Simulation summary

compound; symmetry; case; functional; remark; result
cubic Si; Fd-3m; Si knock-on, 144-atom simulation box at 0 K, 4 bonded Si neighbours, knock-on along [0.77 -1 0.16] at 43° to the direction towards one of them, Si atom 3.8 Å forward along the recoil axis and 0.7 Å off it; r²SCAN molecular dynamics; "not checked against measurements; may be too low, as the damage wasn't relaxed"; "threshold displacement energy (for any lasting damage) 13.7 eV; threshold displacement energy (for a Frenkel pair, not necessarily of the struck atom) 13.7 eV"
cubic MgO; Fm-3m; O knock-on, primary knock-on atom with 6 bonds to Mg, initial velocity along [-0.24 -0.73 1], 37° from head-on with a bonded neighbor, aimed 0.7 Å wide of the O atom 2.9 Å ahead, 184-atom system at 0 K; r²SCAN molecular dynamics; "this method missed its lab check in oxides; an atom ends near the limit at which its site counts as vacant"; threshold displacement energy (for a Frenkel pair, not necessarily of the struck atom) 23.7 eV
hexagonal AlN; P63mc; Al knock-on, WZ, PKA coordinated by 4 N, 192 atoms, 0 K, recoil ≈3° off a bond axis and toward that neighbor, 3° to a PKA→bonded neighbor vector, 108° to c, impact parameter b = 0.1 Å for N 1.9 Å downrange; r²SCAN molecular dynamics; not checked against measurements; "threshold displacement energy (for any lasting damage) 19.7 eV; threshold displacement energy (for a Frenkel pair, not necessarily of the struck atom) 19.7 eV"
cubic SiC; F-43m; C knock-on, primary knock-on atom with 4 bonds to Si, initial velocity along [0.75 0.4 1], 54° from head-on with a bonded neighbor, aimed 1.0 Å wide of the C atom 2.9 Å ahead, 184-atom system at 0 K; r²SCAN molecular dynamics; not checked against measurements; "threshold displacement energy (for any lasting damage) 26.0 eV; threshold displacement energy (for a Frenkel pair, not necessarily of the struck atom) 26.0 eV"
cubic Ge; Fd-3m; Ge knock-on, PKA bonded to 4 Ge, 144-atom supercell, T = 0 K, recoil about 3° off [-1-1-1] and 69° from the direction to a bonded neighbor, impact parameter 2.1 Å with the Ge atom 4.2 Å ahead; r²SCAN molecular dynamics; not checked against measurements; "threshold displacement energy (for any lasting damage) 9.52 eV; threshold displacement energy (for a Frenkel pair, not necessarily of the struck atom) 9.52 eV"
cubic SiGe; F-43m; Ge knock-on, primary knock-on atom with 4 bonds to Si, initial velocity along [-0.08 -1 -0.75], 33° from head-on with a bonded neighbor, aimed 0.6 Å wide of the Ge atom 3.9 Å ahead, 144-atom system at 0 K; r²SCAN molecular dynamics; "not checked against measurements; the atoms were still rearranging at a trajectory's end; the damage lies in a narrow window, as a stronger kick left none"; "threshold displacement energy (for any lasting damage) 16.4 eV; threshold displacement energy (for a Frenkel pair, not necessarily of the struck atom) 49.1 eV"